r2SCAN+rVV10 run on C₁₄H₁₀BrN₃ (Cc, no. 9) finished: mean Bader basin volume (C) = 10.4 Å³, mean Bader basin volume (H) = 6.3 Å³, mean Bader basin volume (N) = 16.1 Å³, mean Bader basin volume (Br) = 37.7 Å³
r2SCAN+U run on Mn₅OF₁₁ (P1, no. 1) finished: mean Bader basin volume (Mn) = 8.9 Å³, mean Bader basin volume (O) = 14.7 Å³, mean Bader basin volume (F) = 15.1 Å³